{"formula": "OH-terminated α-cristobalite SiO2(101) with 4.9 OH nm⁻² as single silanols", "case": "reaction O-SiCl3* + N2H4 → O-SiCl2(NHNH2)* + HCl (co-reactant's ligand exchange; following O-H* + SiCl4 → O-SiCl3* + HCl; the grafted Si is bonded to one O of the surface), 1.63 nm² cell", "xc": "HSE06-D3(BJ)//r2SCAN+rVV10 with a ωB97M-V cluster correction", "remark": "r2SCAN+rVV10 missed its lab check on barriers; a lower path may exist", "forward barrier from the adsorbed state [eV]": 0.95, "transition-state energy relative to the separated reactants [eV]": -0.04, "E(TS) − E(adsorbed products) [eV]": 0.30, "largest energy rise from any state to any later state along the reaction coordinate, including product desorption [eV]": 1.03}